Calculated properties

Compound	Symmetry	Method	Result
tetragonal Y₄Ru₃Rh	P4/mmm, #123	DFT-r2SCAN	unscreened plasma energy of free electrons 6.25 eV; lowest plasmon 11.55 eV; plasmonic quality −ε1/ε2 at 633 nm 0.17; sunlight absorbed by an opaque piece 41 %; daylight through a 10 nm film 40 %; width of hyperbolic range 0.00 eV
monoclinic La₄RhPt	P2₁/m, #11	DFT-r2SCAN	unscreened plasma energy of free electrons 3.29 eV; least unscreened plasma energy over polarisations 2.94 eV; lowest plasmon 10.97 eV; plasmonic quality −ε1/ε2 at 633 nm 0.45; sunlight absorbed by an opaque piece 39 %; daylight through a 10 nm film 32 %
orthorhombic Au₃SnBi₂	Cmcm, #63	r²SCAN+rVV10	unscreened plasma energy of free electrons 5.91 eV; least unscreened plasma energy over polarisations 5.73 eV; lowest plasmon 11.21 eV; plasmonic quality −ε1/ε2 at 633 nm 0.73; sunlight absorbed by an opaque piece 25 %; daylight through a 10 nm film 23 %
CuAuSn3	P-1	DFT-r2SCAN	unscreened plasma energy of free electrons 6.89 eV; least unscreened plasma energy over polarisations 6.05 eV; lowest plasmon 12.93 eV; plasmonic quality −ε1/ε2 at 633 nm 1.4; sunlight absorbed by an opaque piece 17 %; daylight through a 10 nm film 17 %
monoclinic CoNi₂As₄	C2/m, #12	DFT-r2SCAN	unscreened plasma energy of free electrons 4.72 eV; least unscreened plasma energy over polarisations 3.32 eV; lowest plasmon 20.55 eV; plasmonic quality −ε1/ε2 at 633 nm 0.03; sunlight absorbed by an opaque piece 39 %; daylight through a 10 nm film 20 %
trigonal Ag₅In₂O₆	P3̄1m, #162	DFT-r2SCAN	unscreened plasma energy of free electrons 1.95 eV; least unscreened plasma energy over polarisations 1.79 eV; sunlight absorbed by an opaque piece 78 %; daylight through a 10 nm film 70 %; width of hyperbolic range 0.00 eV; mean interband ε2 from 800 to 2500 nm 3.7
tetragonal TiPt₁₂Ga₃	P4/mmm, #123	DFT-r2SCAN	unscreened plasma energy of free electrons 3.44 eV; least unscreened plasma energy over polarisations 3.25 eV; lowest plasmon 21.41 eV; sunlight absorbed by an opaque piece 40 %; daylight through a 10 nm film 10 %; width of hyperbolic range 0.00 eV
La2PdGe3	Imm2	DFT-r2SCAN	unscreened plasma energy of free electrons 3.06 eV; least unscreened plasma energy over polarisations 2.88 eV; lowest plasmon 13.57 eV; sunlight absorbed by an opaque piece 49 %; daylight through a 10 nm film 27 %; width of hyperbolic range 0.00 eV
hexagonal V₄AuGaN₂	P6̄m2, #187	DFT-r2SCAN	unscreened plasma energy of free electrons 3.27 eV; least unscreened plasma energy over polarisations 1.94 eV; lowest plasmon 13.92 eV; sunlight absorbed by an opaque piece 41 %; daylight through a 10 nm film 19 %; width of hyperbolic range 0.00 eV
CaPt2Zn4	P42/mnm	DFT-r2SCAN	unscreened plasma energy of free electrons 5.98 eV; least unscreened plasma energy over polarisations 5.42 eV; lowest plasmon 6.89 eV; plasmonic quality −ε1/ε2 at 633 nm 0.46; sunlight absorbed by an opaque piece 35 %; daylight through a 10 nm film 30 %
YNi5Sn2	Immm	DFT-r2SCAN	unscreened plasma energy of free electrons 3.73 eV; least unscreened plasma energy over polarisations 3.61 eV; lowest plasmon 14.38 eV; plasmonic quality −ε1/ε2 at 633 nm 0.42; sunlight absorbed by an opaque piece 38 %; daylight through a 10 nm film 36 %
tetragonal YbGa₄Ge₂	I4cm, #108	DFT-r2SCAN	unscreened plasma energy of free electrons 4.15 eV; least unscreened plasma energy over polarisations 2.41 eV; lowest plasmon 14.38 eV; plasmonic quality −ε1/ε2 at 633 nm 0.06; sunlight absorbed by an opaque piece 35 %; daylight through a 10 nm film 15 %
tetragonal CaZnBi₂	I4/mmm, #139	r²SCAN+rVV10	unscreened plasma energy of free electrons 4.36 eV; least unscreened plasma energy over polarisations 1.12 eV; lowest plasmon 13.56 eV; sunlight absorbed by an opaque piece 45 %; daylight through a 10 nm film 23 %; width of hyperbolic range 1.05 eV
monoclinic Y₄GeSb₂As	P2/m, #10	r²SCAN+rVV10	unscreened plasma energy of free electrons 3.25 eV; least unscreened plasma energy over polarisations 3.10 eV; lowest plasmon 15.38 eV; sunlight absorbed by an opaque piece 58 %; daylight through a 10 nm film 48 %; width of hyperbolic range 0.00 eV
monoclinic SrRhSn	C2/m, #12	DFT-r2SCAN	unscreened plasma energy of free electrons 3.05 eV; least unscreened plasma energy over polarisations 1.42 eV; lowest plasmon 11.91 eV; plasmonic quality −ε1/ε2 at 633 nm 0.25; sunlight absorbed by an opaque piece 46 %; daylight through a 10 nm film 34 %
orthorhombic La₆Ag₅	Immm, #71	DFT-r2SCAN	unscreened plasma energy of free electrons 2.94 eV; least unscreened plasma energy over polarisations 2.56 eV; lowest plasmon 10.53 eV; plasmonic quality −ε1/ε2 at 633 nm 0.50; sunlight absorbed by an opaque piece 40 %; daylight through a 10 nm film 37 %